Calculated properties

PBEsol on HSE06 geometries gives the (v_N–v_Al) defect complex in wurtzite AlN (charge -1, spin 1/2, about Cs symmetry, nucleus: Al with 4 N at 1.88 to 1.90 Å, 3.02 Å from the atom with the most spin, mean of 2 alike) (remark: the isotropic part lacks core polarization) a ²⁷Al isotropic hyperfine coupling constant of 6.99 MHz and a ²⁷Al dipolar hyperfine coupling b (A∥ = a_iso + 2b) of 0.47 MHz.

PBEsol on HSE06 geometries gives the (H_i–C_O) defect complex in α-Al2O3 (charge 0, spin 1/2, about C1 symmetry, nucleus: Al with 5 O at 1.84 to 2.03 Å, 1 C at 1.97 Å and 1 H at 2.11 Å, 1.97 Å from the atom with the most spin) (remark: the isotropic part lacks core polarization) a ²⁷Al isotropic hyperfine coupling constant of 40.5 MHz and a ²⁷Al dipolar hyperfine coupling b (A∥ = a_iso + 2b) of 6.62 MHz.